- bare bixbyite Sc2O3(111), top Sc atom (originally bonded to 5 O) carrying 2 CH3COO (the surface has 2 H on its O atoms), 1.67 nm² cell: r²SCAN+rVV10 (remark: a state may be metastable) Bader charge of the Sc atom 2.10 e, total Bader charge on the ligands -1.61 e, outward displacement Δz of the scandium atom 0.10 angstrom, shortest surface bond of the Sc atom 2.04 angstrom, remaining surface coordination of the Sc atom, ligands excluded 4